Simulation summary

With r²SCAN, we obtain for Zr5C3N2 in R-3m a phonon-limited resistivity at 300 K of 13.0 μΩ cm.

With r²SCAN, we obtain for hexagonal close-packed Al a rms displacement along one axis at 298 K (Al) of 0.097 Å.